Computed values

trigonal ordered GaP₀.₅As₀.₅ in P3m1, neutral interstitial As (Asᵢ), 36 atoms per supercell, pure elements as reference by GGA-PBEsol => E_form 3.30 eV
rhombohedral Sn₂Au₇Rb₃Cs in R3m by PET-OMat-S (machine-learned potential) => vt (polycrystal) 1.133 km s⁻¹, θD from elastic constants 119.5 K
(0001)-oriented dhcp Al surface, 4.7 Å thick film by LDA => workfunction 4.34 eV; vs measured: Al (phase not stated): work function 4.25 eV (vacuum work function)
(11-20)-oriented trigonal GaInNAs surface in P3m1, 7.4 Å thick film by GGA-PBE => electron affinity χ 4.38 eV
monoclinic Fe₂CdBa₃O₆ in C2/m by r²SCAN => largest on-site spin moment 3.444 μ_B
(11-20)-oriented trigonal NiPtSi surface in P3m1, 5.8 Å thick film by RPBE (remark: doubtful: it includes the strain energy of another functional's geometry) => surface formation energy 1.62 J m-2
(0 1 0)-oriented monoclinic Al₂GeSiO₇ surface in Cm, 7.9 Å thick film by GGA-PBEsol => surface formation energy 1.67 J m-2
trigonal In₃P₂As in P3m1 by r²SCAN => enthalpy of formation -0.37 eV/atom
Pt2Mo-type VNi2 in Immm, (100) surface, 5.0 Å film by GGA-PBEsol => average distance from each atom to its closest neighbor 2.396 angstrom, slab thickness between the outermost nuclei 3.557 angstrom, minimum atomic pair distance r_min 2.380 angstrom
tetragonal Al₂CuNi in P4/mmm, neutral antisite Al on the Ni sublattice (Al_Ni), cell size N_atoms = 32 by GGA-PBE => avg. 1NN radial relaxation around the defect (+ outward, − inward) 0.111 angstrom, greatest distance moved by any host atom 0.112 angstrom
BCT-ZnO by GGA-PBE => enthalpy of formation -1.41 eV/atom; vs measured: ZnO (P63mc): formation enthalpy -84.4 kcal/mol (298 K)
zinc-blende AlAs by GFN1-xTB (tight binding) => largest normal-mode wavenumber at the simulation cell's Brillouin-zone center 352.9 1/cm
PtCuSn2 in Pnnm, (010) surface, 7.1 Å film by GGA-PBE => workfunction 4.10 eV
(1 0 0)-oriented monoclinic CoGe surface, 11.3 Å thick film by LDA => surface formation energy 2.17 J m-2
wurtzite CdSe in P63mc, (10-10) surface, 11.2 Å film by HSE06@PBE => electron affinity χ 4.25 eV; vs measured: CdSe (wurtzite, P63mc): electron affinity 4.95 eV (300 K)
Ni2AuSn in Fm-3m by GGA-PBE (remark: without LO-TO splitting) => highest optical phonon frequency at Γ 185 1/cm
B1 ZrN by r²SCAN => DOS within ~0.2 eV of EF 0.326 states/eV per atom, ⟨vF⟩ 10.40 10⁵ m/s
orthorhombic TiAg₂KCsTe₄ in Pma2 by PET-OMat-S+D3(BJ) (machine-learned potential) => Voigt–Reuss–Hill shear modulus 10.09 GPa, Young's modulus (Voigt–Reuss–Hill average) 26.39 GPa, largest normal-mode wavenumber at the simulation cell's Brillouin-zone center 276.9 1/cm, ΔH_mix relative to Cs₂Ag₂TiTe₄ (P42/mcm) and K₂Ag₂TiTe₄ (P42/mcm) 6.215 meV atom⁻¹, ν_VRH 0.307, longitudinal sound velocity vl (polycrystalline) 2.618 km s⁻¹
(10-10)-oriented epsilon-TaN surface in P-62m, 10.5 Å thick film by GGA-PBE (remark: doubtful: it includes the strain energy of another functional's geometry) => surface formation energy 3.46 J m-2
NaYS2 in R-3m, (11-20) surface, 8.0 Å film by GGA-PBE => average distance from each atom to its closest neighbor 2.667 angstrom, slab thickness between the outermost nuclei 6.096 angstrom, minimum atomic pair distance r_min 2.590 angstrom
(1 0 0)-oriented β-Sn surface, 17.5 Å thick film by GGA-PBEsol => surface formation energy 0.56 J m-2; vs measured: Sn (I41/amd): mean surface energy 0.673 J/m² (at melting point, in vacuum, zero creep)
rhombohedral GaAlYLaO₆ in R3, Cd dopant on an Al site (Cd_Al), 1 in every 4 substituted by GGA-PBE => energy of substitution 7.66 eV
orthorhombic Al₅GaAs₆ in Pmm2 by GGA-PBE => static k value 12.3
calcite-type CoCO₃, neutral Co vacancy (V_Co), cell size N_atoms = 40 by vdW-DF-C09 (remark: doubtful: the moment doesn't fit the electron count, so bands are partly filled on this k-mesh) => total magnetization of the cell 3.416 μ_B, largest on-site spin moment 2.637 μ_B